LAK on r2SCAN geometries predicts that a Ga atom (bonded to 4 O at 1.80 to 1.86 Å) in a-InGaZnO₄ (cooling rate 270 K/ps) (non-defective cell, melt-quench realization 3) (remark: such values missed their lab check; a learned potential made the glass) has a ⁷¹Ga quadrupolar coupling constant C_Q of 12.1 MHz. PW6B95-D3(BJ)//ωB97X-D3(BJ) gives the reactant complex of the gas-phase oxidative addition Rh(acac)(CO) + SiH2Cl2 → Rh(SiH2Cl)(acac)Cl(CO) (singlet; acac: acetylacetonate) (remark: not checked against measurements) a ΔH(298 K) relative to separated reactants of -83.9 kJ/mol. r2SCAN+rVV10 predicts that AlMe3 adsorbed on bare Mo(110) (coverage 0.89 per nm², intact) (remark: at best metastable, as a reacted form is lower in r2SCAN+rVV10; some Bader basins are ill defined) has a net atoms-in-molecules (Bader) charge on the adsorbate of -0.09 e. optB88-vdW//rev-vdW-DF2 predicts that the surface reaction NiCl₂(ads) + SiCl₃(ads) → NiCl(ads) + SiCl₄(ads) on Ni/Si-terminated NiSi(111) (remark: the same calculation in rev-vdW-DF2 missed its lab check; a lower minimum lies just before the saddle; further bonds break past the saddle; the top lies below the separated reactants or products) has a reaction barrier referenced to the separately adsorbed reactants of 0.40 eV.